{"compound": "Mo(110) with 3.6 Cl/nm² on the terrace", "system": "etch step *MoCl4 + *Cl → MoCl5(g) (the Mo is an adatom, and takes Cl from the terrace), 1.12 nm² cell", "method": "RPBE//r2SCAN+rVV10", "remark": "not checked against measurements; a structure isn't fully relaxed; its electronic state is in doubt; the open-shell product is less sure", "product desorption energy from the most stable adsorption geometry found [eV]": 3.80}
{"compound": "Ru(0001) with 1.0 Cl/nm² on the terrace", "system": "etch step *RuO3 + *Cl → RuO3Cl(g) (the Ru is an adatom, and takes Cl from the terrace), 1.01 nm² cell", "method": "RPBE//r2SCAN+rVV10", "remark": "not checked against measurements; a structure isn't fully relaxed; its electronic state is in doubt; the open-shell product is less sure", "reaction energy of the product desorption step [eV]": 3.61}
{"compound": "Cl-covered Si(110)", "system": "reaction GeH4(g) + Cl* → GeH3* + HCl(g) (exchange with a surface group; the two bonds swap partners) at a surface Si atom, 1.25 nm² cell", "method": "rev-vdW-DF2//r2SCAN+rVV10", "remark": "not checked against measurements; includes a rearrangement after desorption; includes the strain of a crowded layer", "E_des (product) [eV]": -2.24}
{"compound": "α-quartz SiO2(10-10) with 7.6 vicinal silanols per nm²", "system": "etch step (*O)3SiF + HF(g) + H2O(g) → (*O)2SiF2 + *OH + H2O(g) (HF breaking the Si-O back bond, with H2O as the proton's relay), 1.31 nm² cell", "method": "r2SCAN+rVV10", "remark": "not checked against measurements; a better way to the gas may need less; the reference surface relaxed to a lower form", "reaction energy of the product desorption step [eV]": 0.55}
{"compound": "Ir(111), with a quarter layer of O in fcc hollows (2×2)", "system": "etch step *Ir + *OH + HCl(g) → *Ir-Cl + H2O(g) (HCl turning OH into H2O; once the site has reacted with 1 HCl), 1.02 nm² cell", "method": "RPBE//r2SCAN+rVV10", "remark": "not checked against measurements; a better way to the gas may need less", "reaction energy of the product desorption step [eV]": 0.31}
{"compound": "chlorinated m-HfO₂(1̄11) with Cl coverages of 2.3 nm⁻² terminal and 6.9 nm⁻² bridging", "system": "etch step *HfCl2 + *O + HF(g) + H2O(g) → *HfCl2-F + *O-H + H2O(g) (HF splitting its H-F bond over HfCl2 and O, with H2O as the proton's relay), at a site where one Hf atom starts bonded to O at 1.98, O at 2.03, O at 2.06, O at 2.17, O at 2.31, Cl at 2.42, Cl at 2.73 Å, 1.31 nm² cell", "method": "RPBE//r2SCAN+rVV10", "remark": "not checked against measurements; a better way to the gas may need less; includes the strain of a crowded layer", "reaction energy of the product desorption step [eV]": 0.02}
{"compound": "Nb(110) with 3.3 Cl per nm² on its terrace", "system": "etch step *NbOCl2 + *Cl → NbOCl3(g) (the Nb is an adatom, and takes Cl from the terrace), 1.23 nm² cell", "method": "r2SCAN+rVV10", "remark": "not checked against measurements", "reaction energy of the product desorption step [eV]": 4.94, "product desorption energy from the most stable adsorption geometry found [eV]": 5.49}
{"compound": "GaN(10-10), with one F on each top Ga and one H on each top N", "system": "etch step *GaF + *N + HF(g) + H2O(g) → *GaF-F + *N-H + H2O(g) (HF splitting its H-F bond over GaF and N, with H2O as the proton's relay), 0.99 nm² cell", "method": "rev-vdW-DF2//r2SCAN+rVV10", "remark": "not checked against measurements; includes a rearrangement after desorption", "reaction energy of the product desorption step [eV]": -0.76}
{"compound": "bare α-Al2O3(0001)", "system": "etch step *Al + *OH + HF(g) → *Al-F + H2O(g) (HF turning OH into H2O; once the site has reacted with 1 HF), 1.37 nm² cell", "method": "rev-vdW-DF2//r2SCAN+rVV10", "remark": "not checked against measurements; a better way to the gas may need less; a surface atom is also pulled from its site", "reaction energy of the product desorption step [eV]": 1.23}
{"compound": "hydroxylated tetragonal SrTiO3(001), SrO-ended, with 3.3 OH that bridge two Sr and 3.3 lattice OH per nm²", "system": "etch step *Sr + *OH + HCl(g) → *Sr-Cl + H2O(g) (HCl turning OH into H2O, with its Cl going to Sr), 1.21 nm² cell", "method": "r2SCAN+rVV10", "remark": "not checked against measurements; a better way to the gas may need less; the surface is metastable, as it has a lower form", "reaction energy of the product desorption step [eV]": 1.23}
{"compound": "Re(0001) with 3.8 F/nm² on the terrace", "system": "etch step *ReF2 + *F → ReF3(g) (the Re is an adatom, and takes F from the terrace), 1.05 nm² cell", "method": "r2SCAN+rVV10", "remark": "not checked against measurements; a structure isn't fully relaxed; the open-shell product is less sure", "reaction energy of the product desorption step [eV]": 5.03}
{"compound": "m-ZrO₂(1̄11) surface hydroxylated with 4.5 bridge-bonded OH per nm²", "system": "reaction O-Zr(C5H5)(NMe2)2* + H2O → O-Zr(C5H5)(NMe2)(OH)* + HNMe2 (co-reactant's ligand exchange; following O-H* + ZrCp(NMe2)3 → O-Zr(C5H5)(NMe2)2* + HNMe2; the grafted Zr is bonded to two O of the surface), 1.33 nm² cell", "method": "rev-vdW-DF2//r2SCAN+rVV10", "remark": "not checked against measurements; includes a rearrangement after desorption", "E_des (product) [eV]": -0.82}
{"compound": "bare (101̄0) facet of AlN", "system": "etch step *NH2 + *NH → *N + NH3(g) (NH3 forming from NH2 and a neighbouring NH; once the site has reacted with 3 HCl), 0.93 nm² cell", "method": "HSE06-D3(BJ)//r2SCAN+rVV10", "remark": "not checked against measurements; a better way to the gas may need less", "reaction energy of the product desorption step [eV]": 1.72}
{"compound": "H-saturated Ge(100)-(2×1) dimer surface, one H per dimer atom", "system": "reaction Ge-H* + MoO2Cl2 → Ge-MoO2Cl* + HCl (ligand exchange on a hydrogen-ended surface), 1.28 nm² cell", "method": "HSE06-D3(BJ)//r2SCAN+rVV10 with a CCSD(T) cluster correction", "remark": "not checked against measurements", "E_des (product) [eV]": 0.23}
{"compound": "amorphous Si₃N₄ functionalized with NH₂ (4.3/nm²) and NH (4.3/nm²)", "system": "etch step (*N)3Si(NH2) + HF(g) + H2O(g) → (*N)2SiF(NH2) + *NH + H2O(g) (HF breaking the Si-N back bond, with H2O as the proton's relay), at the Si that starts bonded to N at 1.73, N at 1.73, N at 1.79 and N at 1.79 Å, whose 1.79 Å bond breaks, 1.16 nm² cell", "method": "HSE06-D3(BJ)//r2SCAN+rVV10", "remark": "not checked against measurements; a better way to the gas may need less; its edge-sharing tetrahedra may be unusually reactive; one patch of a glass that a learned potential made; one site of one small amorphous model; the surface is metastable, as it has a lower form", "energy required to desorb the volatile reaction product [eV]": 0.53}
{"compound": "amorphous InGaZnO4 with 6.9 OH per nm²", "system": "reaction O-H* + O-W(NtBu)2(NMe2)* → (O)2W(NtBu)2* + HNMe2 (later ligand exchange; following O-H* + W(NtBu)2(NMe2)2 → O-W(NtBu)2(NMe2)* + HNMe2; the grafted W is bonded to one O and one OH of the surface), 1.16 nm² cell", "method": "ωB97M-V//r2SCAN+rVV10", "remark": "not checked against measurements; includes a rearrangement after desorption; one patch of a glass that a learned potential made", "E_des (product) [eV]": -0.38}